Calculated properties

Ba2SrAu3O6 (space group C2/m, no. 12) by HSE -> formation energy -1.23 eV/atom
BaSr2Bi2 (space group P-3m1, no. 164) by GGA-PBEsol -> formation energy -0.93 eV/atom
PdIn4 (space group P4/nbm, no. 125) by rMS-RPBEl (remark: doubtful: it includes the strain energy of another functional's geometry) -> formation energy -0.22 eV/atom
V3Rh2Pt (space group P4/mmm, no. 123) by GGA-PBEsol -> formation energy -0.44 eV/atom